Calculated properties

We ran r2SCAN+rVV10 on K$_2$SrMgBi$_2$ (Pmc2$_1$) and found that its mean atomic volume is 35.0 Å³/atom.
We ran r²SCAN on Ca$_{12}$Cu$_6$Ga (Im$\bar{3}$) and found that its absorptive part of the interband relative permittivity at 0.5 eV is 112, its absorptive part of the interband relative permittivity at 0.75 eV is 60, its absorptive part of the interband relative permittivity at 1 eV is 26, its absorptive part of the interband relative permittivity at 1.25 eV is 14, its absorptive part of the interband relative permittivity at 1.5 eV is 15 and its absorptive part of the interband relative permittivity at 2 eV is 12.
We ran r²SCAN on V$_4$SnC$_2$P (P$\bar{6}$m2) and found that its nearest-neighbour bond length d(V–C) is 2.03 Å, its nearest-neighbour bond length d(V–P) is 2.40 Å and its nearest-neighbour bond length d(V–Sn) is 2.88 Å.
We ran r²SCAN on TaCoB$_4$ (P6/mmm) (remark: metallic, and in good metals electrons carry most of the heat) and found that its ratio of bulk to shear moduli (K/G) is 1.80, its longitudinal wave velocity is 7.32 km s⁻¹, its transverse speed of sound is 4.14 km s⁻¹, its mean sound velocity v$_m$ is 4.60 km s⁻¹, its T$_D$ is 682 K and its minimum lattice thermal conductivity κ$_{min}$ is 2.2 W/(m·K).
When VFe$_4$Ir$_{15}$ (P4/mmm) is calculated with r²SCAN, the average V Bader charge is 1.42 e, the average Fe Bader charge is 0.91 e and the average Ir Bader charge is -0.34 e.
When HgBePO4 (Pna21) is calculated with HSE, the calculated fundamental gap including spin–orbit effects is 0.00 eV.
When Ti$_2$MnIr$_2$AgGa$_2$ (P$\bar{4}$m2) is calculated with r²SCAN, the nearest-neighbour bond length d(Ir–Ga) is 2.66 Å, the nearest-neighbour bond length d(Mn–Ga) is 2.66 Å, the nearest-neighbour bond length d(Ti–Ir) is 2.66 Å, the nearest-neighbour bond length d(Ti–Mn) is 2.66 Å and the nearest-neighbour bond length d(Ag–Ga) is 2.69 Å.
We ran r²SCAN on Tb$_3$OsO$_7$ (Cmcm) and found that its maximum atomic-sphere spin moment excluding 4f moments is 1.29 μB and its relative energy of the lowest-lying non-altermagnetic spin structure (lowest altermagnet taken as zero) is -3.0 meV per magnetic atom.
We ran r²SCAN on Zr$_3$Ni$_2$RhGa$_3$ (P$\bar{6}$2m) and found that its Ga 4s orbital occupancy per atom is 1.1, its mean energy of the filled gallium 4s states measured from the Fermi level is -6.99 eV, its Ga 4p orbital occupancy per atom is 2.4 and its mean energy of the filled gallium 4p states measured from the Fermi level is -2.80 eV.
When LaIr2Al3 (C2/m) is calculated with r²SCAN, the average La Bader charge is 1.57 e, the average Ir Bader charge is -3.49 e and the average Al Bader charge is 1.80 e.
We ran r2SCAN+U on KSr2UO5 (Immm) and found that its nearest-neighbour bond length d(U–O) is 2.14 Å, its nearest-neighbour bond length d(Sr–O) is 2.41 Å and its nearest-neighbour bond length d(K–O) is 3.14 Å.
We ran r2SCAN + SOC on Cs$_2$RbAu$_3$ (P4/mmm) and found that its VB spin splitting is 0.00 meV, its k-linear spin-splitting coefficient of the valence band is 0.00 eV Å, its conduction-band spin splitting is 0.00 meV and its k-linear conduction-band spin-splitting coefficient is 0.00 eV Å.
When Np2O2BrCl (P4mm) is calculated with r²SCAN, the conduction-band density-of-states effective mass is 0.86 mₑ, the conduction band effective density of states N$_c$ at 300 K is 2e+19 cm^-3, the spacing of the two lowest conduction bands in the spin channel of the CBM is 0.35 eV, the E$_{CBM}$(opposite spin) − E$_{CBM}$ is 0.34 eV, the m$_h$ is 6.4 mₑ and the valence band DOS mass is 7.2 mₑ.
When LaZn$_3$Si$_2$ (C2/m) is calculated with r²SCAN, the absorptive part of the interband relative permittivity at 3 eV is 21 and the absorptive part of the interband relative permittivity at 5 eV is 7.5.
We ran r2SCAN+U on Na3NiF6 (P21/c) and found that its stiffness coefficient c$_{46}$ is -2.6 GPa.
We ran r²SCAN on cesium neodymium tetraphosphate (CsNdP$_4$O$_{12}$) (P2$_1$/c) and found that its ΔE$_f$ is -2.67 eV per atom.